Calculated properties

According to DFT-LDA, rutile TiO2 with 1 Hf for Ti in 8 formula units ((110) film clamped to the lattice of RuO2, space group P1, the ideal rutile cell's axes a ≤ b, single domain at 0 K and fixed strain) (remark: the same calculation in r2SCAN+rVV10 missed its lab check; a very soft mode makes the permittivity uncertain normal to the film; functionals disagree on how polar it is; for one orientation of the dopants; the cell is polar, so this may be a frozen ferroelectric's response; undoped rutile TiO2 comes out much too soft) has a mean static relative permittivity of 570, a static out-of-plane permittivity of 423, an εs along a of 317, a static dielectric constant along b of 348 and a static permittivity parallel to the c axis of 1050. At the DFT-LDA level, tetragonal P42/nmc HfO2 with Y substituting 6.25% of the cation sites and charge-compensating vacancies on 1.56% of the O sites (εxx = εyy = +2% referred to the polar phase's (111) plane, this phase's own lowest-energy orientation, one SQS realization, Hf30Y2O63) (remark: the same calculation in r2SCAN+rVV10 missed its lab check; the tetragonal cell is distorted, and is tetragonal only on average) shows a mean static dielectric constant at fixed strain of 26.4, a clamped out-of-plane static dielectric constant, with the fourfold axis tilted about 55° from the normal of 23.3, a minimum principal static dielectric constant (clamped, constant strain) of 20.0, a middle eigenvalue of the static dielectric tensor at fixed strain of 27.0 and a maximum principal static dielectric constant, strain-clamped of 32.3. At the DFT-LDA level, rutile TiO2 with 1 Al for Ti and 1 F for O in 8 formula units (lowest arrangement found, (110) film at -2% biaxial strain, space group Cm, the ideal rutile cell's axes a ≤ b, single domain at 0 K and fixed strain) (remark: the same calculation in r2SCAN+rVV10 missed its lab check; the cell is polar, so this may be a frozen ferroelectric's response; undoped rutile TiO2 comes out much too soft) shows a mean static relative permittivity of 55.5, a static out-of-plane permittivity of 80.7, an εs along a of 57.9, a static dielectric constant along b of 57.9 and a static permittivity parallel to the c axis of 50.7. At the GGA-PBEsol level, tetragonal P42/nmc Hf0.5Zr0.5O2 with Ca substituting 6.25% of the cation sites and charge-compensating vacancies on 3.12% of the O sites (εxx = εyy = 0% referred to the polar phase's (001) plane, this phase's own lowest-energy orientation, one SQS realization, Hf15Zr15Ca2O62) (remark: the same calculation in r2SCAN+rVV10 missed its lab check; the tetragonal cell is distorted, and is tetragonal only on average) shows a mean static dielectric constant at fixed strain of 33.0, a clamped out-of-plane static dielectric constant with the c axis lying in the film plane of 38.0, a minimum principal static dielectric constant (clamped, constant strain) of 25.7, a middle eigenvalue of the static dielectric tensor at fixed strain of 31.3 and a maximum principal static dielectric constant, strain-clamped of 42.0. According to r2SCAN+rVV10, calcium-doped HfO2 in the polar Pca2_1 phase, Ca on 6.25% of cation sites with compensating V_O on 3.12% of O sites ((001) film, +2% biaxial strain, one Hf30Ca2O62 SQS) (remark: not checked against measurements) has a mean static dielectric constant at fixed strain of 22.9, a static dielectric constant perpendicular to the film plane at constant strain of 24.0, a mean optical dielectric constant of 4.59, a clamped static relative permittivity along a (long axis) of 20.1, a static dielectric tensor component ε22 at constant strain of 24.7 and a clamped static relative permittivity along the polar axis c of 24.0. According to r²SCAN, tetragonal (P42/nmc) Hf0.5Zr0.5O2 with Ti on 6.25% of the cation sites (clamped to the polar phase's (001) plane at -2% biaxial strain, in its own lowest orientation, one quasi-random Hf15Zr15Ti2O64 cell) (remark: the same calculation in r2SCAN+rVV10 missed its lab check; the tetragonal cell is distorted, and is tetragonal only on average; functionals disagree widely) has a mean static dielectric constant at fixed strain of 27.5, a clamped out-of-plane static dielectric constant with the c axis lying in the film plane of 32.2, a minimum principal static dielectric constant (clamped, constant strain) of 20.2, a middle eigenvalue of the static dielectric tensor at fixed strain of 29.2 and a maximum principal static dielectric constant, strain-clamped of 33.0. According to GGA-PBEsol, tetragonal (P42/nmc) Hf0.5Zr0.5O2 with Zn on 3.12% of the cation sites and compensating vacancies on 1.56% of the O sites (stress-free, one quasi-random Zr16Hf15ZnO63 cell) (remark: the same calculation in r2SCAN+rVV10 missed its lab check; functionals disagree widely) has a mean static dielectric constant at fixed strain of 61.0, a minimum principal static dielectric constant (clamped, constant strain) of 20.3, a middle eigenvalue of the static dielectric tensor at fixed strain of 77.0 and a maximum principal static dielectric constant, strain-clamped of 85.8. According to GGA-PBEsol, polar orthorhombic (Pca21) Hf0.5Zr0.5O2 with La on 6.25% of the cation sites, Sc on 6.25% of the cation sites and compensating vacancies on 3.12% of the O sites (stress-free, one quasi-random Hf14Zr14La2Sc2O62 cell) (remark: the polar phase is strongly distorted) has a mean static dielectric constant at fixed strain of 27.4, a clamped static relative permittivity along a (long axis) of 22.9, a static dielectric tensor component ε22 at constant strain of 28.3 and a clamped static relative permittivity along the polar axis c of 30.9. According to GGA-PBEsol, monoclinic Hf0.5Zr0.5O2, space group P21/c, doped with lanthanum (6.25% of cation sites) and containing 1.56% compensating oxygen vacancies (εxx = εyy = +1% referred to the polar phase's (111) plane, this phase's own lowest-energy orientation, one SQS realization, Hf15Zr15La2O63) (remark: not checked against measurements) has a mean static dielectric constant at fixed strain of 21.3, an out-of-plane static dielectric constant (constant strain, long axis ~55° and twofold axis ~55° from the film normal, normal inside the obtuse angle) of 22.3, a mean optical dielectric constant of 5.30, a minimum principal static dielectric constant (clamped, constant strain) of 18.6, a middle eigenvalue of the static dielectric tensor at fixed strain of 22.0 and a maximum principal static dielectric constant, strain-clamped of 23.2. According to r2SCAN+rVV10, monoclinic (P21/c) ZrO2 with Ca on 3.12% of the cation sites and compensating vacancies on 1.56% of the O sites (stress-free, one quasi-random Zr31CaO63 cell) has a mean static dielectric constant at fixed strain of 19.5, a minimum principal static dielectric constant (clamped, constant strain) of 16.1, a middle eigenvalue of the static dielectric tensor at fixed strain of 20.5 and a maximum principal static dielectric constant, strain-clamped of 21.9. According to GGA-PBEsol, tetragonal (P42/nmc) HfO2 with Ba on 6.25% of the cation sites and compensating vacancies on 3.12% of the O sites (clamped to the polar phase's (001) plane at +2% biaxial strain, in its own lowest orientation, one quasi-random Hf30Ba2O62 cell) (remark: the same calculation in r2SCAN+rVV10 missed its lab check; the tetragonal cell is distorted, and is tetragonal only on average) has a mean static dielectric constant at fixed strain of 29.4, a clamped out-of-plane static dielectric constant with the c axis lying in the film plane of 34.4, a minimum principal static dielectric constant (clamped, constant strain) of 23.0, a middle eigenvalue of the static dielectric tensor at fixed strain of 30.2 and a maximum principal static dielectric constant, strain-clamped of 34.9. At the r2SCAN+rVV10 with PBEsol's Born charges and ε∞ level, the perovskite phase of SrTiO3 ((001) film clamped to the lattice of SrNbO3, space group Ima2, pseudocubic axes a ≤ b, single domain at 0 K and fixed strain) (remark: this method missed its lab check; the cell is polar, so this may be a frozen ferroelectric's response; omits the quantum motion that keeps real SrTiO3 non-polar) shows a mean static relative permittivity of 49.8, a static out-of-plane permittivity of 61.4, an εs along a of 44.0, a static dielectric constant along b of 44.0 and a static permittivity parallel to the c axis of 61.4.